Simulation summary

formula & symmetry & method & result \\
\hline
Er5O4(SeO3)2Cl3 & C2/m & DFT (r2SCAN) & valence-band separation E$_{v1}$ − E$_{v2}$ 0.00 eV \\
C$_{9}$H$_{14}$Br$_{2}$N$_{4}$ & P2$_{1}$/m & r2SCAN+rVV10 & elastic tensor component C$_{44}$ 7.9 GPa; elastic tensor component C$_{55}$ 6.6 GPa; elastic tensor component C$_{66}$ 9.9 GPa; elastic tensor component C$_{15}$ -1.0 GPa; elastic tensor component C$_{25}$ 0.7 GPa; elastic tensor component C$_{35}$ -0.9 GPa \\